Calculated properties

compound; case; theory; remark; d_avg of the bonds involved in the stretching mode [Å]
bare molybdenum (110) substrate; band of the antisymmetric C-H stretch of CH3 bonded to C (4 modes per cell) at the reacting site after the step AlMe2(OiPr) → AlMe(OiPr)* + Me*, 1.1 nm² supercell; DFT-PBEsol; the product may have lower forms; 1.104